[PET-OMat-S (machine-learned potential)] Sc2YN3 (P-3m1): lowest optical phonon at the zone centre (negative if imaginary) = 92.29 cm⁻¹
[PBEsol] wurtzite magnesium monoxide, +1% (11-20) biaxial strain: strain normal to the (11-20) plane = -1.016 %
[MACE-MPA-0 (machine-learned potential)] BaCaNb2O6 (P4/mmm): volume = 13.7 Å³ per atom
[PBE+SOC] RhCu (P-6m2), constrained to the NiCu lattice: theoretical band gap = 0.00 eV
[CHGNet 0.3.0 (machine-learned potential)] CdZnTe2 (P3m1), +1.5% (0001) biaxial strain: lowest optical phonon at the zone centre (negative if imaginary) = 18.37 cm⁻¹
[PET-OMat-S (machine-learned potential)] CoPt2Ni (Cm), -1.5% uniaxial strain parallel to [100]: volume = 13.3 Å³ per atom
[PBE] CdZn5O6 (Cm), +1% uniaxial strain parallel to [100]: electron effective mass = 0.09 electron masses
[PBE] LaAgPb5 (P4/mmm): density of states within about 0.2 eV of the Fermi level = 0.474 states/eV per atom
[PET-OMAD-S (machine-learned potential)] YScAuGa (P-43m): transverse speed of sound in a polycrystal = 1.844 km/s, elastic Debye temperature = 225.7 K
[PBEsol] Ag2Se (Fm-3m), -2.4% biaxial strain in the (001) plane: energy relative to the unstrained cell = 1.166 meV/atom, mean in-plane stress, positive in tension = -0.371 GPa
[LDA] LiAg3 (Pm-3m): volume = 15.4 Å³ per atom
[PBE] Ti2MnIr (P4/mmm), constrained to the Ti2MnCo lattice: mean distance to the nearest neighbour = 2.546 Å, mean distance from the Ir site to its 8 nearest neighbours = 2.630 Å